Relaxed structures from a DFT study of these cases:
- a 2-atom Cu cluster on Si0.5Ge0.5(100)-(2×1), with one H on each dimer atom
- a single Cu adatom on Si0.5Ge0.5(100)-(2×1), with one H on each dimer atom
- a 3-atom Cu cluster on Si0.5Ge0.5(100)-(2×1), with one H on each dimer atom
- a 4-atom Cu cluster on Si0.5Ge0.5(100)-(2×1), with one H on each dimer atom
- a 5-atom Cu cluster on Si0.5Ge0.5(100)-(2×1), with one H on each dimer atom
- a 6-atom Cu cluster on Si0.5Ge0.5(100)-(2×1), with one H on each dimer atom

They can include metastable forms and reference structures, such as a clean host or a free molecule. Learned potentials proposed many of the starting structures, and made any amorphous part.

A slab (Cu5Ge28H24Si28, net moment 1 μB), relaxed in r2SCAN+rVV10 with the first 32 atoms held:
85
Lattice="11.0667 0 0 0 11.0667 0 0 0 29.1" pbc="T T F"
H 3.598 0.842 2.015
H 9.121 0.841 2.006
H 4.704 1.916 2.021
H 10.257 1.954 2.036
H 0.807 3.582 2.037
H 6.372 3.599 2.017
H 1.93 4.685 2.029
H 7.483 4.721 2.046
H 9.133 6.326 2.044
H 3.584 6.371 2
H 4.724 7.488 2.036
H 10.237 7.505 2.044
H 0.831 9.102 2.049
H 6.342 9.119 2.042
H 1.928 10.234 2.017
H 7.467 10.225 2.018
Ge 2.767 0 2.959
Ge 8.3 0 2.959
Si 0 2.767 2.959
Ge 5.533 2.767 2.959
Ge 2.767 5.533 2.959
Si 8.3 5.533 2.959
Si 0 8.3 2.959
Si 5.533 8.3 2.959
Si 1.383 1.383 4.343
Ge 6.917 1.383 4.343
Si 4.15 4.15 4.343
Ge 9.683 4.15 4.343
Si 1.383 6.917 4.343
Si 6.917 6.917 4.343
Ge 4.15 9.683 4.343
Ge 9.683 9.683 4.343
Si 2.764 2.782 5.658
Si 0.043 5.51 5.708
Ge 5.521 5.552 5.736
Si 8.274 8.268 5.654
Si 5.537 11.059 5.709
Ge 0.009 0.04 5.757
Ge 8.312 2.783 5.815
Ge 2.743 8.285 5.751
Ge 4.162 1.415 7.037
Ge 9.627 6.875 6.999
Si 1.42 4.112 7.065
Si 6.947 4.262 7.14
Ge 6.853 9.573 7.062
Si 1.391 9.708 7.086
Si 9.733 1.366 7.242
Ge 4.123 6.915 7.244
Ge 11.006 8.318 8.345
Ge 5.579 2.829 8.445
Si 2.805 11.05 8.372
Cu 8.874 3.274 8.459
Ge 8.182 10.997 8.527
Si 0.137 2.88 8.623
Ge 2.679 5.463 8.615
Si 8.343 5.588 8.554
Si 5.511 8.313 8.621
Cu 10.088 0.967 9.76
Si 1.527 1.253 9.875
Cu 10.116 4.745 9.909
Ge 1.072 6.839 9.897
Si 6.937 6.919 9.885
Si 9.709 9.609 9.87
Si 4.078 9.753 9.856
Ge 6.921 1.472 9.991
Ge 4.212 4.113 10.002
Cu 8.69 2.695 10.881
Cu 0.048 2.846 10.995
Ge 2.224 8.721 11.041
Si 5.042 0.438 11.132
Si 0.514 10.508 11.073
Ge 3.313 2.182 11.226
Ge 8.6 7.999 11.238
Si 5.774 5.437 11.282
Si 10.304 6.328 11.631
Ge 7.378 3.99 12.322
H 5.024 6.193 12.332
H 5.377 0.014 12.523
H 2.573 8.427 12.513
H 8.053 8.631 12.526
H 0.19 10.881 12.48
H 2.892 2.495 12.671
Ge 9.835 4.122 12.655
H 0.125 6.883 12.701
H 6.662 3.165 13.412

A slab (Cu5Ge28H24Si28, net moment 1 μB), relaxed in r2SCAN+rVV10 with the first 32 atoms held:
85
Lattice="11.0667 0 0 0 11.0667 0 0 0 29.1" pbc="T T F"
H 3.598 0.842 2.015
H 9.121 0.841 2.006
H 4.704 1.916 2.021
H 10.257 1.954 2.036
H 0.807 3.582 2.037
H 6.372 3.599 2.017
H 1.93 4.685 2.029
H 7.483 4.721 2.046
H 9.133 6.326 2.044
H 3.584 6.371 2
H 4.724 7.488 2.036
H 10.237 7.505 2.044
H 0.831 9.102 2.049
H 6.342 9.119 2.042
H 1.928 10.234 2.017
H 7.467 10.225 2.018
Ge 2.767 0 2.959
Ge 8.3 0 2.959
Si 0 2.767 2.959
Ge 5.533 2.767 2.959
Ge 2.767 5.533 2.959
Si 8.3 5.533 2.959
Si 0 8.3 2.959
Si 5.533 8.3 2.959
Si 1.383 1.383 4.343
Ge 6.917 1.383 4.343
Si 4.15 4.15 4.343
Ge 9.683 4.15 4.343
Si 1.383 6.917 4.343
Si 6.917 6.917 4.343
Ge 4.15 9.683 4.343
Ge 9.683 9.683 4.343
Si 5.525 0.014 5.702
Si 2.731 2.811 5.678
Si 0.038 5.522 5.718
Ge 5.549 5.518 5.75
Ge 2.761 8.265 5.742
Si 8.268 8.274 5.677
Ge 0.045 11.061 5.745
Ge 8.326 2.76 5.785
Ge 4.131 1.427 7.028
Ge 9.627 6.866 7.035
Si 9.741 1.366 7.143
Si 1.397 4.159 7.132
Si 6.977 4.191 7.133
Ge 6.866 9.643 7.068
Si 1.414 9.671 7.087
Ge 4.136 6.896 7.239
Ge 5.585 2.795 8.436
Ge 11.053 8.282 8.367
Si 2.798 11.043 8.366
Si 0.136 2.752 8.545
Si 8.327 5.505 8.521
Ge 8.287 10.967 8.539
Si 5.484 8.366 8.575
Ge 2.733 5.47 8.698
Cu 8.977 2.241 9.171
Cu 9.909 4.359 9.785
Si 6.924 6.968 9.772
Si 9.792 9.64 9.842
Si 1.573 1.317 9.852
Si 4.079 9.777 9.86
Ge 6.878 1.391 9.961
Ge 1.198 6.941 9.989
Ge 4.328 4.123 10.051
Cu 10.745 2.374 10.914
Si 5.06 0.411 11.142
Cu 8.288 5.462 11.109
Ge 8.666 7.992 11.14
Ge 2.237 8.871 11.113
Si 0.484 10.632 11.061
Ge 3.373 2.183 11.21
Cu 8.154 2.878 11.297
Si 5.881 5.48 11.325
Si 10.515 6.294 11.562
H 5.114 6.388 12.232
Ge 10.024 4.042 12.541
H 8.133 8.521 12.48
H 0.111 10.989 12.465
H 5.431 11.038 12.518
H 2.893 2.453 12.644
H 7.089 2.855 12.579
H 2.611 8.584 12.577
H 11.023 6.933 12.819
Ge 7.461 4.387 13.176

A slab (Cu6Ge28H24Si28), relaxed in r2SCAN+rVV10 with the first 32 atoms held:
86
Lattice="11.0667 0 0 0 11.0667 0 0 0 29.1" pbc="T T F"
H 3.598 0.842 2.015
H 9.121 0.841 2.006
H 4.704 1.916 2.021
H 10.257 1.954 2.036
H 0.807 3.582 2.037
H 6.372 3.599 2.017
H 1.93 4.685 2.029
H 7.483 4.721 2.046
H 9.133 6.326 2.044
H 3.584 6.371 2
H 4.724 7.488 2.036
H 10.237 7.505 2.044
H 0.831 9.102 2.049
H 6.342 9.119 2.042
H 1.928 10.234 2.017
H 7.467 10.225 2.018
Ge 2.767 0 2.959
Ge 8.3 0 2.959
Si 0 2.767 2.959
Ge 5.533 2.767 2.959
Ge 2.767 5.533 2.959
Si 8.3 5.533 2.959
Si 0 8.3 2.959
Si 5.533 8.3 2.959
Si 1.383 1.383 4.343
Ge 6.917 1.383 4.343
Si 4.15 4.15 4.343
Ge 9.683 4.15 4.343
Si 1.383 6.917 4.343
Si 6.917 6.917 4.343
Ge 4.15 9.683 4.343
Ge 9.683 9.683 4.343
Si 5.531 0.004 5.702
Si 2.756 2.795 5.654
Si 0.037 5.525 5.701
Ge 5.544 5.523 5.74
Ge 2.751 8.277 5.745
Si 8.261 8.277 5.674
Ge 11.063 0.042 5.77
Ge 8.329 2.757 5.808
Ge 4.146 1.419 7.029
Ge 9.619 6.861 7.021
Si 1.426 4.151 7.058
Si 6.957 4.188 7.12
Ge 6.865 9.638 7.083
Si 1.395 9.701 7.068
Si 9.713 1.401 7.246
Ge 4.145 6.909 7.227
Ge 11.036 8.295 8.338
Ge 5.589 2.789 8.44
Si 2.79 11.053 8.361
Si 0.147 2.824 8.497
Si 8.249 5.548 8.503
Ge 2.738 5.458 8.641
Si 5.47 8.367 8.599
Ge 8.261 10.992 8.56
Cu 10.007 4.556 9.583
Cu 9.235 2.209 9.653
Si 1.513 1.302 9.829
Si 6.904 6.968 9.816
Si 9.726 9.591 9.834
Ge 1.169 6.896 9.916
Si 4.019 9.755 9.871
Ge 6.871 1.377 9.961
Ge 4.289 4.099 10.029
Cu 0.31 3.142 10.845
Si 0.436 10.598 10.988
Si 5.024 0.392 11.125
Cu 8.253 5.183 11.074
Ge 2.172 8.811 11.128
Ge 3.327 2.169 11.209
Ge 8.685 7.896 11.169
Si 5.866 5.431 11.289
Si 10.448 6.115 11.414
Cu 7.98 2.664 11.59
Cu 10.146 1.42 11.878
H 5.14 6.262 12.298
H 11.029 0.034 12.414
H 8.194 8.407 12.533
H 5.368 11.041 12.515
H 2.54 8.521 12.593
H 2.886 2.46 12.654
Ge 9.937 3.81 12.727
H 0.002 6.498 12.716
H 6.83 2.842 12.754
Ge 7.393 4.37 13.29
